Calculated properties

| formula | case | theory | remark | result |
|---|---|---|---|---|
| SiBr3 adsorbed on Mo(110) | - | r²SCAN+rVV10//rev-vdW-DF2 | the same calculation in rev-vdW-DF2 missed its lab check; some starts fell apart, so it may be short-lived | formation energy E_f with respect to gaseous HBr, SiH4 and H2 -4.00 eV |
| otherwise hydrogen-terminated Si(110) surface | reaction SiHCl(g) → SiHCl* (addition to dangling bonds; the Si atom bridges the two sites) at two bonded surface atoms (bare Si and bare Si), slab model with a 1.25 nm² lateral cell | r²SCAN+rVV10 | this method missed its lab check on barriers; no saddle was found | E_a from the start of the path 0.00 eV |
| InGaZnO4 (amorphous, low density, 5.24 g/cm³) | O atom (bonded to 1 In, 1 Ga and 1 Zn; 3.08 Å from the defect) at an O vacancy holding one H (charge +1; as H on metal; the missing O was bonded to 1 In, 1 Ga and 1 Zn; nearest metals Zn at 1.9 Å, In at 2.2 Å, Zn at 2.7 Å, Ga at 2.9 Å and In at 3.2 Å) | DFT (r2SCAN) | such values missed their lab check; a learned potential made the glass | NQCC C_Q for ¹⁷O 5.06 MHz; asymmetry parameter η of the electric field gradient tensor 0.51 |
| first transition state in the aqueous cleavage of the Ga-O bond of [Ga(OH)3-OSi(OH)3]⁻ (a cluster model of a silicate of Ga) by F⁻ | 3 further explicit waters, etchant at 1 mol/L, a path on which the metal first binds the new group; at this point: Ga-F forms | ωB97M-V/SMD//B3LYP-D4 | continuum solvation is poor at so high a charge | Ga–O(leaving group) Wiberg bond index 0.56; IAO charge on the central Ga atom 1.28 e; IAO-derived partial atomic charge on the O being displaced -1.04 e; Wiberg bond index of the forming Ga–F bond 0.23 |